Calculated properties

1. TaPt2 (Cmcm): r2SCAN meta-GGA mean phonon frequency (Ta) 129 cm-1, mean phonon frequency (Pt) 109 cm-1
2. Bi2MgO4 (C2/m): r2SCAN meta-GGA mean phonon frequency (Bi) 109 cm-1, mean phonon frequency (Mg) 288 cm-1, mean phonon frequency (O) 380 cm-1
3. FeTiSbO6 (P42nm): r2SCAN+U mean phonon frequency (Fe) 242 cm-1, mean phonon frequency (Ti) 297 cm-1, mean phonon frequency (Sb) 234 cm-1, mean phonon frequency (O) 459 cm-1
4. CaZn2 (P63/mmc): r2SCAN meta-GGA mean phonon frequency (Ca) 166 cm-1, mean phonon frequency (Zn) 113 cm-1